| Compound | Symmetry | Method | 1D u_rms(Re) at 298 K [Å] |
|---|---|---|---|
| hcp Re | P63/mmc | DFT-r2SCAN | 0.053 |